First-principles data

| Formula | Symmetry | Method | Result |
|---|---|---|---|
| YFe$_{4}$Sb$_{12}$ | No. 204 | r2SCAN meta-GGA | density of states at the Fermi level with spin-orbit coupling 0.22 per eV per atom |
| Th$_{2}$Ru$_{2}$Tl | No. 65 | r2SCAN meta-GGA | density of states at the Fermi level with spin-orbit coupling 0.73 per eV per atom |
| SrLaAu4 | Immm | r2SCAN meta-GGA | density of states at the Fermi level with spin-orbit coupling 0.62 per eV per atom |
| CoIrPt$_{6}$ | No. 139 | r2SCAN meta-GGA | density of states at the Fermi level with spin-orbit coupling 0.81 per eV per atom; E$_{coh}$ with spin-orbit coupling 5.28 eV per atom |
| La$_{2}$Ir$_{3}$AuSb$_{4}$ | No. 115 | r2SCAN meta-GGA | density of states at the Fermi level with spin-orbit coupling 0.44 per eV per atom |
| Sr2Ir2GaSn3 | Cm | r2SCAN meta-GGA | density of states at the Fermi level with spin-orbit coupling 0.47 per eV per atom |
| FeInUSe$_{3}$ | No. 63 | r2SCAN+rVV10 | density of states at the Fermi level with spin-orbit coupling 0.50 per eV per atom |
| TiNbPdAu | No. 99 | r2SCAN meta-GGA | density of states at the Fermi level with spin-orbit coupling 0.47 per eV per atom |
| Pd$_{8}$AsTe$_{2}$ | No. 12 | r2SCAN meta-GGA | density of states at the Fermi level with spin-orbit coupling 0.38 per eV per atom |
| Ta$_{4}$Au | No. 69 | r2SCAN meta-GGA | density of states at the Fermi level with spin-orbit coupling 0.89 per eV per atom |
| Li$_{5}$IrO$_{6}$ | No. 12 | r2SCAN meta-GGA | density of states at the Fermi level with spin-orbit coupling 0.33 per eV per atom; E$_{coh}$ with spin-orbit coupling 4.29 eV per atom |
| La$_{2}$AuSb$_{4}$ | No. 115 | r2SCAN+rVV10 | density of states at the Fermi level with spin-orbit coupling 0.43 per eV per atom |